With rVV10, we obtain for a sheet of Mg2VI6 (P-31m) (1 layer) (remark: doubtful) a harmonic mean of the directional hole effective masses of 3.097 m_e. With rVV10, we obtain for Cd4I5Br3 (Pm) (remark: doubtful: it relaxed to a cell whose proportions differ from the given one's by over 8%) a harmonic mean of the directional hole effective masses of 0.893 m_e, a Voigt–Reuss–Hill shear modulus of 8.95 GPa, a Hill-averaged Young's modulus of 23.46 GPa, a max. Γ phonon freq. (computed cell) of 152.7 1/cm, a mixing energy relative to CdBr2 and CdI2 in the R-3m structure of 6.589 meV per atom and a Hill-averaged Poisson ratio of 0.311. With r2SCAN, we obtain for Cu4Si2TeSe5 (P1) a harmonic mean of the directional hole effective masses of 0.253 m_e and a mixing energy relative to Cu2SiSe3 and Cu2SiTe3 in the Cc structure of 16.96 meV per atom. With PBEsol, we obtain for Mg2Cd2SeTe3 (Pm) a harmonic mean of the directional hole effective masses of 0.372 m_e, a Voigt–Reuss–Hill shear modulus of 12.80 GPa, a Hill-averaged Young's modulus of 34.77 GPa, a Hill-averaged Poisson ratio of 0.359, a vL (polycrystal) of 3.482 km s⁻¹ and an aggregate shear-wave velocity VS of 1.635 km s⁻¹. Calculations on Sn4RuP4 (P1) with r2SCAN yield a harmonic mean of the directional hole effective masses of 1.006 m_e. With PBEsol, we obtain for LuScTaNbO8 (P2) (remark: doubtful) a harmonic mean of the directional hole effective masses of 2.480 m_e. With LDA+U, we obtain for SnSiO4 (Pmmm) a harmonic mean of the directional hole effective masses of 1.601 m_e. With LDA, we obtain for Sn2Ge3SeTe4 (R3m) a harmonic mean of the directional hole effective masses of 0.315 m_e. Calculations on Ba3Be3AsP2H3 (R3) with PBEsol (remark: doubtful: two programs disagree under PBEsol) yield a harmonic mean of the directional hole effective masses of 1.918 m_e. Calculations on Rb2PdSSe (Cmc21) with r2SCAN (remark: doubtful) yield a harmonic mean of the directional hole effective masses of 1.484 m_e. With LDA, we obtain for Ga5AlP4As2 (Cm) a harmonic mean of the directional hole effective masses of 0.179 m_e. With r2SCAN, we obtain for CsRb3Pt2Bi4 (Amm2) (remark: doubtful) a harmonic mean of the directional hole effective masses of 1.198 m_e. With r2SCAN, we obtain for an atomically thin sheet of Bi2O2BrI (P4mm) (1 ML) a harmonic mean of the directional hole effective masses of 0.457 m_e. With GAM, we obtain for GaAlSe3 (C2/m) a harmonic mean of the directional hole effective masses of 1.183 m_e. With PBEsol, we obtain for Hg2Zn2S3Se (Cm) a harmonic mean of the directional hole effective masses of 0.140 m_e, a Voigt–Reuss–Hill shear modulus of 21.95 GPa, a Hill-averaged Young's modulus of 59.18 GPa, a Hill-averaged Poisson ratio of 0.348, a vL (polycrystal) of 3.836 km s⁻¹ and an aggregate shear-wave velocity VS of 1.851 km s⁻¹. Calculations on InAlGa4PAs5 (Cm) with r2SCAN yield a harmonic mean of the directional hole effective masses of 0.155 m_e and a mixing energy relative to InAl5PAs5 and InGa5PAs5 in the Cm structure of -0.113 meV per atom. With r2SCAN, we obtain for BaAlGaB2O7 (R3) (remark: doubtful) a harmonic mean of the directional hole effective masses of 5.735 m_e. With r2SCAN, we obtain for Pt4I3Br9 (P1) a harmonic mean of the directional hole effective masses of 1.031 m_e and a mixing energy relative to PtI3 and PtBr3 in the C2/c structure of -11.63 meV per atom. Calculations on Cd5Pb3Sn2Se4Te6 (C2) with r2SCAN (remark: doubtful: the gap is so narrow that the bands may be inverted) yield a harmonic mean of the directional hole effective masses of 0.282 m_e. Calculations on Ca2Ti2SO5 (Fmm2) with PBEsol yield a harmonic mean of the directional hole effective masses of 2.854 m_e. Calculations on SrCa5HfO8 (Immm) with LDA yield a harmonic mean of the directional hole effective masses of 1.185 m_e. With r2SCAN+D3(BJ), we obtain for an atomically thin sheet of Hf2ZrS3Se3 (P31m) (1 ML) a harmonic mean of the directional hole effective masses of 0.226 m_e. Calculations on In2Al3P2As3 (Imm2) with r2SCAN yield a harmonic mean of the directional hole effective masses of 0.261 m_e. With LDA, we obtain for Bi4Sb2S2Te7 (P1) (remark: doubtful: the gap is so narrow that the bands may be inverted) a harmonic mean of the directional hole effective masses of 0.174 m_e.